Simulation summary

Compound & Functional & Remark & Result \\
\hline
I41/a HfGeO4(001) on R-3c MgCO3(10-14) & r²SCAN+rVV10 & - & work of separation 0.37 J/m2; shortest nearest-neighbor distance across the interface 2.15 Å; interface dipole barrier 0.12 eV \\
Ru2Si on Si(111), with segregated Sc & r²SCAN with HSE06 band edges & this method failed its lab check & E$_c$ − E$_F$ at the interface 0.50 eV; E$_F$ − E$_v$ at the interface 0.61 eV \\